Calculated properties

We ran HSE06 hybrid DFT on a vacant N site near the interface of SiO<sub>2</sub> on both polar faces of Al<sub>0.25</sub>Ga<sub>0.75</sub>N (5.8 Å into the Al0.25Ga0.75N from interface 2, the N face, (000-1), of Al0.25Ga0.75N against SiO2, at a site bonded to 2 Al + 2 Ga) (remark: one site in one model; includes a wider rearrangement of the stack; this method missed its lab check) and found that its ε(+1/0) − E<sub>VBM</sub>, Al<sub>0.25</sub>Ga<sub>0.75</sub>N is 3.34 eV, its energy from the +1/0 defect transition level up to the Al<sub>0.25</sub>Ga<sub>0.75</sub>N CBM is 0.38 eV, its +1/0 trap level above the valence band edge of amorphous SiO<sub>2</sub> is 4.30 eV, its separation between the amorphous SiO<sub>2</sub> conduction-band edge and the +1/0 trap level, E<sub>C</sub> − E<sub>t</sub> is 3.17 eV, its ε(0/-1) − E<sub>VBM</sub>, Al<sub>0.25</sub>Ga<sub>0.75</sub>N is 3.49 eV and its energy from the 0/-1 defect transition level up to the Al<sub>0.25</sub>Ga<sub>0.75</sub>N CBM is 0.23 eV.
We ran HSE06 hybrid DFT on Mg on Al's site next to Zr on Al's site in α-Al2O3 (space group R-3c) (in its lowest form at each charge) (remark: the supercell may bias an open shell's anisotropy; not checked against measurements) and found that its lowest diagonal component of the elastic dipole tensor in its principal axes, for charge state -1 and a Fermi level at the valence band edge (positive if it swells the crystal) is 18.8 eV, its elastic dipole tensor, middle principal component, q = -1, E<sub>F</sub> at VBM, positive if the defect expands the lattice is 30.2 eV and its largest elastic dipole eigenvalue at charge -1, Fermi energy at the valence-band maximum (positive if the lattice expands) is 32.9 eV.
When the aqueous-phase hydrolysis of the Al-N linkage by H<sub>3</sub>O⁺ in the AlF<sub>2</sub>(H<sub>2</sub>O)-NHAl(OH)<sub>2</sub>(H<sub>2</sub>O) cluster representing AlN (3 further explicit waters, etchant at 1 mol/L, hydrolysis) is calculated with ωB97M-V/C-PCM//B3LYP-D4 (remark: this method missed its lab check; the change with temperature is unreliable; the metal has fewer neighbors than in many solids, so may react far more easily than its film; the metal may hold too few waters; ωB97M-V's barriers on metals are below measured ones; forms with a further bridge, which can be much lower, were left out), the log10 of the pseudo-first-order Eyring rate constant per bond in s⁻¹ at 80 °C and 1 mol/L etchant is 5.2 and the log10 of the pseudo-first-order Eyring rate constant per bond in s⁻¹ at 160 °C and 1 mol/L etchant is 6.8.
When the reaction Ru(acac)2(CO)2* + O* → Ru(acac)(CO)2* + CH3C(O)2CHC(CH3)O* on Ru(0001) (acac: acetylacetonate) is calculated with harmonic transition-state theory on optB88-vdW//rev-vdW-DF2 (remark: the same calculation in rev-vdW-DF2 missed its lab check on barriers; a ligand is bound by another atom than usual; only an estimate, as no saddle converged), the log10 of the reverse rate constant in s⁻¹ at 300 °C, per site at unit coverages is 2.7.
When Re at the Ru(0001)/bcc Ta(110) coincidence interface (most stable site, one solute atom per 0.76 nm², matched at 6:5 surface cells, rotated by 19.5°, Ta strained by 0.2% and -1.8%) is calculated with r2SCAN meta-GGA (remark: an idealized interface, with no sites tried inside the Ta), the solute-to-nearest-Ru distance for the Re solute is 2.62 angstrom, the QTAIM charge of the Re solute is 0.37 e and the rhenium solute atomic volume from Voronoi analysis is 13.5 Å3.
We ran r2SCAN meta-GGA on an O atom (bonded to 3 In; to 4 In without the defect; 3.06 Å from the defect) at an O vacancy holding two H (charge 0; as two H on metals; the missing O was bonded to 4 In; nearest metals In at 2.1 Å, In at 2.2 Å, In at 2.4 Å, In at 2.9 Å and In at 3.9 Å) in amorphous In2O3 (remark: not checked against measurements; a learned potential made the glass; with the core hole its sign may differ) and found that its initial-state ΔBE(O 1s) vs. the O mean in the defect-free film is 0.08 eV and its initial-state O 1s core-level binding energy shift relative to the same atom in the defect-free structure is -0.21 eV.
When the reaction Si-O-H* + SiH3(NiPr2) → Si-O-SiH3* + HNiPr2 (next cycle's ligand exchange; following O-H* + SiCl4 → O-SiCl3* + HCl and then O-SiCl3* + H2O → O-SiCl2(OH)* + HCl and then O-SiCl2(OH)* + H2O → O-SiCl(OH)2* + HCl and then O-SiCl(OH)2* + H2O → O-Si(OH)3* + HCl; the grafted Si is bonded to one O of the surface) on OH-terminated α-cristobalite SiO<sub>2</sub>(101) with 4.9 OH nm⁻² as single silanols (1.63 nm² cell) is calculated with HSE06-D3(BJ)//r2SCAN+rVV10 with a ωB97M-V cluster correction (remark: not checked against measurements; the by-product is still bonded), the ΔE (separated reactants → adsorbed products, before desorption) is -0.68 eV and the desorption energy of the gaseous byproduct is 0.03 eV.
We ran HISS on a regular Ge-Ge bond with added H near the interface of GeO2 on Ge(001) (1.1 Å into the Ge from interface 1) (remark: one site in one model; shallow levels aren't counted; the passivant doesn't stay bonded at the defect; the defect moves or rebonds away from this site; includes a wider rearrangement of the stack) and found that its equilibrium charge state at E<sub>F</sub> = E<sub>VBM</sub> of Ge is 1 e and its stable defect charge at the n-type limit of the Ge gap (E<sub>F</sub> = E<sub>CBM</sub>) is -1 e.
When an ordered monolayer of the thiol C12H10S (R-SH → RS* + ½ H2, R = biphenyl-4-yl) on pristine Co(0001) (3.17 molecules per nm², 1 per cell) is calculated with optB88-vdW on rev-vdW-DF2 geometries (remark: this kind of calculation missed its lab check; such changes were mostly too negative; noisy by about 0.05 eV), the ΔΦ is -1.34 eV.
When one N2 molecule in amorphous SiOₓ with x = 1.5 (modelled as Si44O66) is calculated with PBE0-D3(BJ) on r2SCAN+rVV10 geometries (remark: not checked against measurements; the glass is a bond-switching model; in some cells a lower site may be missing), the E<sub>sol</sub> (most stable site, vs. free gas, < 0 if bound, median of 5 cells) is -0.27 eV.
We ran RPBE ΔSCF on r2SCAN+rVV10 geometries on a C atom (bonded to H, O and 2 C; C-O 1.44 Å, C-C 1.51 Å; one of 3 alike) of intact adsorbed Ti(OiPr)4 on bare Cu(111) (coverage 0.67 per nm²) (remark: not checked against measurements) and found that its core-level C 1s binding-energy shift (relative to C bonded to H, O and 2 C in gaseous Ti(OiPr)4, after adding the adsorbate-free surface's work function) is -0.62 eV.
When the aqueous cleavage of the Si-C bond of Si(OH)3-C2H5 (a cluster model of a low-k film, as made or after a plasma) by HF2⁻ (3 further explicit waters, etchant at 1 mol/L, associative path) is calculated with DLPNO-CCSD(T)/CBS//B3LYP-D4 plus ωB97M-V/SMD solvation (remark: this method missed its lab check; the change with temperature is unreliable), the log10 of the pseudo-first-order Eyring rate constant per bond in s⁻¹ at 80 °C and 1 mol/L etchant is -12.7.